According to r2SCAN+SOC, Hf substituting for Sc in ScRh2Pt (P4/mmm) (1 in 8) (remark: doubtful: it includes the strain energy of another functional's geometry) has a substitutional energy of -0.43 eV.
According to r2SCAN+D3(BJ)-ATM, the point defect Hf(Zr) (14-fold site) in kappa-phase Zr₉Mo₄O₃ (1 in 18) has a substitutional energy of -0.03 eV.
At the HSE06 hybrid DFT level, Fe substituting for Au in Sr2CoAuN (P4/mmm) (1 in 6) (remark: doubtful: it includes the strain energy of another functional's geometry) shows a substitutional energy of -0.29 eV.
At the DFT (PBEsol) level, the point defect Ca(Sr) in BaSrRhGe (R3m, rhombohedral) (1 in 7) shows a substitutional energy of -0.02 eV.
At the mBEEF level, the point defect Pb(Bi) (5-fold site) in Ba₂SrPd₄Bi₃ (C222, orthorhombic) (1 in 9) (remark: doubtful: it includes the strain energy of another functional's geometry) shows a substitutional energy of 0.35 eV.
At the r2SCAN meta-GGA level, the point defect Si(As) (next to 1 Al and 3 In) in In₂Al₃As₂Sb₃ (Cm, monoclinic) (1 in 6) (remark: doubtful) shows a substitutional energy of 1.76 eV.
At the r2SCAN+D3(BJ)+SOC level, the point defect Br(Se) (next to 6 Bi) in Bi₅SbSe₂Te₇ (P1, triclinic) (1 in 4) (remark: doubtful: it includes the strain energy of another functional's geometry) shows a substitutional energy of -0.45 eV.
At the HSE06 hybrid DFT level, the point defect Sc(Ti) in Zr₃TiWSi₃ (P-6c2, hexagonal) (1 in 4) shows a substitutional energy of 0.50 eV.
According to DFT (PBEsol), the point defect Ni(Ge) in argutite (GeO₂) (1 in 16) has a substitutional energy of 3.53 eV.
According to DFT (PBEsol), the point defect In(Si) in ThSiSe (I4/mmm, tetragonal) (1 in 10) (remark: doubtful) has a substitutional energy of 0.63 eV.
At the PET-OMat-S (machine-learned potential) level, the point defect P(S) (site 4 of 10) in Hf₂Zr₂NbS₁₀ (P3m1, trigonal) (1 in 30) (remark: doubtful: it includes the strain energy of another functional's geometry) shows a substitutional energy of 2.50 eV.
At the DFT (PBEsol) level, Te substituting for Sb in In4P3Sb (Amm2) (1 in 4) shows a substitutional energy of 0.05 eV.